Simulation summary

When a substitutional tungsten impurity at the zirconium site (W_Zr) in monoclinic ZrO2 [P2_1/c] (charge 0, spin 1, about C1 symmetry, nucleus: Zr with 7 O at 2.05 to 2.28 Å, 3.44 Å from the atom with the most spin) is calculated with hybrid DFT (HSE06) (remark: hardly checked against measurements for such a metal; the isotropic part lacks core polarization), the b(⁹¹Zr) (axial hf coupling, A∥ = a + 2b) is -0.37 MHz. When the nitrogen–scandium complex (N_O–Sc_Hf) in ordered Hf0.5Zr0.5O2 [Pc] (polar orthorhombic phase, Hf and Zr in alternate (001) planes, charge +1, spin 1/2, on the O site with 2 Hf and 1 Zr at a mean 2.11 Å, about C1 symmetry, nucleus: Zr with 6 O at 2.04 to 2.24 Å and 1 N at 2.21 Å, 2.21 Å from the atom with the most spin) is calculated with PBEsol on HSE06 geometries (remark: the isotropic part lacks core polarization), the b(⁹¹Zr) (axial hf coupling, A∥ = a + 2b) is 0.16 MHz.